HSE03 run on Zr6NbMoC8 (C2/m), neutral C vacancy (site 2 of 4), 48-atom cell finished: mean density of states in a window of roughly ±0.4 eV centred on EF = 0.199 states/eV per atom
HSE run on ScFe4Ga (#216), niobium-for-scandium substitution (Nb_Sc), substituted fraction x = 1/4 (remark: doubtful: it includes the strain energy of another functional's geometry) finished: substitutional energy = 0.90 eV
HSE run on CoCrP2 (#11), (001)-oriented surface, 17.3 Å thin film (remark: doubtful: it includes the strain energy of another functional's geometry) finished: γ_surf = 2.21 J m⁻²
PBEsol0 run on Be4Si4SbNAs6 (#1) finished: median optical transition energy = 5.743 eV
r²SCAN run on W8Ge2GaSi13 (#44), well-separated dopants finished: mean density of states in a window of roughly ±0.4 eV centred on EF = 0.191 states/eV per atom
mTASK run on Hf2SnS4Se2 (Cm), sheet, 2 layers (remark: doubtful) finished: ionisation energy = 6.42 eV
MACE-MPA-0 (machine-learned potential) run on TaIrO4 (C2/m), (100) surface, 11.9 Å film finished: γ_surf = 1.23 J m⁻²
PET-OMat-S (machine-learned potential) run on rutile IrO2, yttrium-for-iridium substitution (Y_Ir), substituted fraction x = 1/8 finished: substitutional energy = -5.94 eV
optB88-vdW run on Au5Ag4 (#139) finished: mean density of states in a window of roughly ±0.4 eV centred on EF = 0.283 states/eV per atom
GGA-PBEsol run on W5As4 (#87), (110)-oriented surface, 13.6 Å thin film finished: work function = 4.20 eV
GGA-PBEsol run on BaAgSi, (11-20) slab, thickness: approx. 11 Å, indexing: ordered cell, substitution: Au for outermost Ag finished: mean density of states in a window of roughly ±0.2 eV centred on EF = 0.837 states/eV per atom
r²SCAN run on Sc3Ge2 (R-3), Ti substituting for Sc (13-fold site), 1 in 18 finished: substitutional energy = 0.64 eV
HSE run on GeS2 (#43), platinum-for-germanium substitution (Pt_Ge) (site 2 of 2), substituted fraction x = 1/12 finished: calculated largest energy gap near the Fermi level = 1.275 eV, calculated HOMO-LUMO energy gap ΔEHL = 1.275 eV [experimental value: undoped GeS2 (amorphous, glass): optical gap = 3.2 eV (approximate)]
PET-OMat-S (machine-learned potential) run on InAl5P2Sb4 (#8) finished: ΔEf = -0.21 eV per atom
optB86b-vdW run on NbW2S3Te3 (#8), freestanding sheet, 1 layer thick (remark: doubtful: it includes the strain energy of another functional's geometry) finished: ΔEf = -0.51 eV per atom
GGA-PBEsol run on Zr6C3O2 (#12) finished: bulk elastic modulus = 198 GPa